Calculated properties

Task: estimate the HSE06 hybrid DFT result for AlSBr (space group Pca21).
Answer: computed Eg^dir 5.04 eV